Calculated properties

TlCrO2Cl2 in Pmm2, spins alternating (001) planes
functional: r2SCAN+rVV10
max. atomic spin moment m$_s$: 2.622 μB
E − E(FM start): -0.11 meV per Cr atom

Ba$_2$OsCoO$_6$ in Fm-3m, no. 225
functional: GGA-PBEsol
remark: not the ground state
max. atomic spin moment m$_s$: 2.568 μB
Voigt-Reuss-Hill Poisson ratio ν$_{VRH}$: 0.327
v$_L$ (polycrystal): 5.342 km s⁻¹
aggregate shear-wave velocity V$_S$: 2.707 km s⁻¹
Θ$_D$ (elastic): 387.6 K

Cu$_2$CrGaO$_4$ in P-3m1, no. 164, spins 120° spiral
functional: GGA-PBEsol
max. atomic spin moment m$_s$: 2.710 μB
ΔE relative to the FM-initialised state: -31.23 meV per Cr atom

CmCl$_3$ in P6$_3$/m, no. 176, +1.2% shear strain between [11-20] and [1-100]
functional: PBEsol+U
max. atomic spin moment m$_s$: 6.770 μB
E$_{strained}$ − E$_{unstrained}$: 0.194 meV atom⁻¹
τ: 0.207 GPa

KCdCrBr$_6$ in P312, no. 149
functional: r2SCAN+SOC
max. atomic spin moment m$_s$: 3.010 μB
max. abs. orbital moment on a single atom: 0.013 μB

Ca2AlCrF10 in P-1, at 3 GPa
functional: HSE
max. atomic spin moment m$_s$: 2.849 μB

Na$_2$ScTiO$_4$ in P2/m, no. 10, +1.6% biaxial strain in the (001) plane
functional: TASK
max. atomic spin moment m$_s$: 0.912 μB

Mg$_5$Ni$_3$O$_8$ in R-3m, no. 166, spins parallel
functional: HLE16
max. atomic spin moment m$_s$: 1.449 μB

CrIBr$_2$ in C2, no. 5, spins alternating (100) planes
functional: TASK
max. atomic spin moment m$_s$: 3.370 μB

MnSe in P-3m1, -1% biaxial strain in the (0001) plane
functional: r2SCAN+rVV10
max. atomic spin moment m$_s$: 4.258 μB
50th-percentile optical transition energy: 5.298 eV
E$_{strained}$ − E$_{unstrained}$: 1.042 meV atom⁻¹
average in-plane normal stress (+ tensile, − compressive): -0.763 GPa

monoclinic FeNbO4 in P2/c, +2% biaxial strain in the (001) plane, other dimensions held
functional: mBJ
max. atomic spin moment m$_s$: 4.163 μB

BaFeSbO$_6$ in P312, no. 149, spins alternating (10-11) planes
functional: r²SCAN
max. atomic spin moment m$_s$: 2.539 μB
energy difference E − E(FM start): -7.97 meV per Fe atom